Simulation summary

With PET-OMat-S (machine-learned potential), we obtain for TiZn2 [Fd-3m] (started as Fd-3m) a K0 of 101 GPa.
With MACE-MPA-0 (machine-learned potential), we obtain for monoclinic intermetallic W2PtNi [C2/m] a K0 of 268 GPa.